Simulation summary

Task: estimate the ωB97X-D3(BJ) result for gaseous Si2H4⁺ (doublet, cation of: disilene).
Answer: vibrational zero-point energy 0.873 eV, ω_min (harmonic) 362 cm-1 and highest vibrational frequency in the harmonic approximation 2364 cm-1